compound; case; method; remark; E_elec(S = 1/2) − E_elec(S = 3/2) [eV]
gaseous Co(NH2)(cod)⁺; quartet, cation of: amido(1,5-cyclooctadiene)cobalt; ωB97M-V//ωB97X-D3(BJ); the doublet is spin-contaminated, so the true gap may differ much; 0.39
gaseous Cr(CO)4(PH3)⁺; quartet, cation of: tetracarbonyl(phosphine)chromium; r2SCAN-D4//ωB97X-D3(BJ); a ground state's spin is unsure; -0.10